DFT-HSE06 run on YInTeSe in R3m, (11-20) surface, 6.3 Å film finished: ionization energy = 4.58 eV
DFT-PBE run on La₄N₂Se₃ in #58 finished: volume = 26.3 Å³/atom
DFT-HSE06 run on Si in Ia-3, (110) surface, 7.0 Å film, hydrogen-capped finished: electron affinity = 3.30 eV
HSE06@PBE run on Al₃PAsSb in #8 finished: calculated band gap = 1.47 eV